Simulation summary

At the PET-MAD-S 1.6 (machine-learned potential) level, a substitutional Cu impurity at the Ag site (Cu(Ag)) (next to 2 Ag, 4 Al and 6 Zn) in Ag3Zn4Al2 in No. 12 (sublattice concentration 1/12) shows a ΔE_sub of -0.09 eV. At the HSE level, a substitutional Zn impurity at the Cd site (Zn(Cd)) in MgCdSe2 in No. 26 (sublattice concentration 1/8) (remark: doubtful: it includes the strain energy of another functional's geometry) shows a ΔE_sub of -0.16 eV. According to HSE, a substitutional S impurity at the O site (S(O)) (site 3 of 5) in BaTiO3 (barium titanate) in No. 20 (sublattice concentration 1/18) (remark: doubtful: it includes the strain energy of another functional's geometry) has a ΔE_sub of 3.49 eV. According to r²SCAN, a substitutional Sn impurity at the Bi site (Sn(Bi)) in NiPtBi2O8 in No. 10 (sublattice concentration 1/4) has a ΔE_sub of -2.06 eV.